First-principles data

crystal, space group, functional, remark, result
Sr3Y2O6, I4/mmm, rVV10, -, reciprocal of the direction-averaged inverse hole effective mass 1.410 m₀
Sn2Pb2SeS2Te, Cm, HISS, doubtful, reciprocal of the direction-averaged inverse hole effective mass 0.702 m₀
Ti2La2O7, C2/m, PBEsol, doubtful, reciprocal of the direction-averaged inverse hole effective mass 1.553 m₀
HgAg2Cl2Br2, C2, SCAN, -, reciprocal of the direction-averaged inverse hole effective mass 1.509 m₀
Hg3SSe2, C2/c, PBEsol, -, reciprocal of the direction-averaged inverse hole effective mass 0.597 m₀; isotropic shear modulus μ (Hill approximation) 11.73 GPa; Hill Young's modulus EH 29.54 GPa; Poisson's ratio (Voigt–Reuss–Hill average) 0.259; isotropic aggregate VP 2.042 km/s
Al2BeSiAs4, I-42m, mBJ, -, reciprocal of the direction-averaged inverse hole effective mass 0.297 m₀
PbCdLa2O4Br2, Amm2, PBEsol, doubtful, reciprocal of the direction-averaged inverse hole effective mass 1.731 m₀
AuLi2PSe4, I-42m, HSEsol, -, reciprocal of the direction-averaged inverse hole effective mass 0.947 m₀
InSbTeO6, P312, r²SCAN, -, reciprocal of the direction-averaged inverse hole effective mass 0.783 m₀
NaIn3P2Te2, P-4m2, PBEsol, doubtful: the gap is so narrow that the bands may be inverted, reciprocal of the direction-averaged inverse hole effective mass 0.801 m₀
Ba2AuAlO4, P4/mmm, LAK, -, reciprocal of the direction-averaged inverse hole effective mass 1.459 m₀
GaYSc6O12, R-3, r²SCAN, -, reciprocal of the direction-averaged inverse hole effective mass 3.004 m₀; highest Γ-point phonon frequency of the simulation cell 652.1 cm-1; Sc3YO6–Sc3GaO6 mixing energy (R-3 endmembers as reference) -19.87 meV per atom